Simulation summary

According to HSE06 hybrid DFT, the calcium yttrium silver selenide CaYAgSe3 (Cmcm, #63) has a ΔEf of -1.64 eV per atom.
At the HSE06 hybrid DFT level, Cd3InGa2P3Se3 (Cm, #8) shows a ΔEf of -0.55 eV per atom.
According to DFT (PBEsol), the zirconium zinc germanide ZrZn2Ge (I4/mmm, #139) has a ΔEf of -0.35 eV per atom.
According to DFT (PBEsol), the lutetium titanium silicide LuTiSi (P4/nmm, #129) has a ΔEf of -0.71 eV per atom.